Calculated properties

Compound & Case & Theory & Remark & Calculated bandgap energy (counting any defect levels) [eV] \\
\hline
N-substituted o-ZrO$_{2}$ (Pca2₁, polar) with N on 3.12% of anion sites and compensating vacancies on 1.56% of O sites & pseudomorphic to the polar phase's (001) plane biaxially strained by 0%, adopting its own minimum-energy orientation, Zr$_{32}$O$_{61}$N$_{2}$ cell & LDA & not checked against measurements & 3.3 \\